| formula | case | functional | remark | ¹⁷O quadrupolar coupling constant C_Q [MHz] |
|---|---|---|---|---|
| a-InGaZnO4 (cooling rate 270 K/ps) | O atom (bonded to 2 In and 1 Ga; to 3 In and 1 Ga without the defect; 2.55 Å from the defect) at an O vacancy holding two H (charge +2; as one H on metal and a hydroxyl; the missing O was bonded to 2 In and 1 Ga; nearest metals Ga at 1.8 Å, In at 2.4 Å, Zn at 2.9 Å, In at 3.0 Å and In at 3.7 Å) | HSE06 on r2SCAN geometries | such values missed their lab check; a learned potential made the glass | 4.53 |